Simulation summary

rigid-ion Morse (force field) predicts that TiSiO₄ (Cmmm) has a bulk modulus of 268 GPa.

SevenNet-0 (machine-learned potential) predicts that Ti₂N₂S (Cmc2₁) has a bulk modulus of 20 GPa.